Simulation summary

DFT (PBEsol) gives C15 Pt2Gd an electrical resistivity at 300 K of 38.0 μΩ cm.

DFT (r2SCAN) gives NiNbAs (Pnma) a resistivity temperature coefficient α at room temperature of 0.36 % per K, a resistivity ρ at T = 77 K of 4.8 μΩ cm, a 8 nm wire resistivity at room temperature along the best of three axes of 72 μΩ cm, a current-weighted electron mean free path at room temperature of 16 nm, a Drude relaxation time at room temperature of 37 fs and an electronic part of the thermal conductivity at room temperature derived from the electrical resistivity via the W–F law of 23 W m⁻¹ K⁻¹.

DFT (r2SCAN) predicts that ScOF (P21/c) (remark: without LO-TO splitting) has a highest optical phonon frequency at Γ of 759 cm-1.

r2SCAN+U gives MnCoMg6O8 (P4/mmm) an rms displacement of O along c at 298 K of 0.066 Å and a r.m.s. amplitude of thermal vibration of O transverse to the c-axis at T = 298 K of 0.066 Å.

DFT (r2SCAN) gives MgCd3Te4 (P-43m) an average total dielectric constant (electronic + ionic) of 9.5, an average polar phonon energy of 22 meV and a mean energy of the phonon modes ⟨Eph⟩ of 14 meV.

r2SCAN+rVV10 and r2SCAN predicts that HfNCl (R-3m) has a position of the strongest infrared absorption band of 549 cm-1, an integrated molar absorption coefficient of the strongest IR band of 2034 km/mol, a combined IR intensity of all vibrational modes of 2486 km/mol and a highest infrared-active longitudinal optical mode frequency of 706 cm-1.

HSE06 + SOC gives holes in Sr6TeSe5 (C2/m) a Seebeck coefficient at room temperature and a carrier concentration of 1e+18 cm⁻³ of 493 uV/K, a Seebeck coefficient at room temperature and a carrier concentration of 1e+19 cm⁻³ of 298 uV/K, a Seebeck coefficient at room temperature and a carrier concentration of 1e+20 cm⁻³ of 127 uV/K and a Seebeck coefficient at room temperature and a carrier concentration of 1e+21 cm⁻³ of 34 uV/K.

HSE06 + SOC gives HgCd2Te2Se (Cmc21) an a-axis Seebeck coefficient αa (undoped, T = 600 K) of -524 uV/K, an a-axis Seebeck coefficient αa (undoped, T = 900 K) of -344 uV/K, a b-axis Seebeck coefficient αb (undoped, T = 600 K) of -502 uV/K, a b-axis Seebeck coefficient αb (undoped, T = 900 K) of -336 uV/K, a Seebeck tensor component Scc at 600 K without doping of -554 uV/K and a Seebeck tensor component Scc at 900 K without doping of -367 uV/K.